With scalar-relativistic r2SCAN, we obtain for the Sc–Mo pair (neutral atoms, isolated) (spin-polarized (unrestricted), lowest state found) a ⟨S²⟩ at 2 Å of 4.05.